Computed values

PbRbAsO4 [Pnma, no. 62]; r2SCAN+rVV10 with the gap of HSE06, with independent particles; k (film, λ = 365 nm) 0.00; thin-film refractive index (n) at λ = 365 nm 2.00
Ti2CO [I41/amd]; r2SCAN, with independent particles; k (film, λ = 365 nm) 1.07; thin-film refractive index (n) at λ = 365 nm 2.55
ZnLa3O [Imma, no. 74]; r2SCAN, with independent particles; k (film, λ = 365 nm) 2.04; thin-film refractive index (n) at λ = 365 nm 1.44
Sc2Fe3Si [P63/mmc]; r2SCAN, with independent particles; k (film, λ = 365 nm) 2.78; thin-film refractive index (n) at λ = 365 nm 2.24
CuZr2Si4 [Cmcm, no. 63]; r2SCAN, with independent particles; k (film, λ = 365 nm) 2.72; thin-film refractive index (n) at λ = 365 nm 3.06
Sr2N [R-3m, no. 166]; r2SCAN, with independent particles; k (film, λ = 365 nm) 1.13; thin-film refractive index (n) at λ = 365 nm 1.87
VBi6O12 [R-3, no. 148]; r2SCAN, with independent particles; k (film, λ = 365 nm) 0.62; thin-film refractive index (n) at λ = 365 nm 2.74
In2Ca [P6_3/mmc, no. 194]; r2SCAN, with independent particles; k (film, λ = 365 nm) 3.34; thin-film refractive index (n) at λ = 365 nm 1.89
IrRu3O8 [Immm, no. 71]; r2SCAN, with independent particles; k (film, λ = 365 nm) 1.17; thin-film refractive index (n) at λ = 365 nm 2.64
Bi5O7I [Ibca]; r2SCAN with the gap of HSE06, with independent particles; k (film, λ = 365 nm) 0.00; thin-film refractive index (n) at λ = 365 nm 2.65
Bi2O2Te [I4/mmm]; r2SCAN with the gap of HSE06, with independent particles; k (film, λ = 365 nm) 2.23; thin-film refractive index (n) at λ = 365 nm 3.77
MnTi3 [Fm-3m, no. 225]; r2SCAN+rVV10, with independent particles; k (film, λ = 365 nm) 2.97; thin-film refractive index (n) at λ = 365 nm 3.48